DFT results

Task: estimate the DFT (PBEsol) result for B3 AlAs.
Answer: electron effective mass 0.31 electron masses
When AlAs (F-43m) is measured, the electron mass is 0.71 m_e (low temperature).

Task: estimate the DFT (PBEsol) result for ordered Sc0.5Al0.5N (#156) (-4.5% equibiaxial strain in (0001), other strain components zero) (remark: doubtful).
Answer: electron effective mass 0.75 electron masses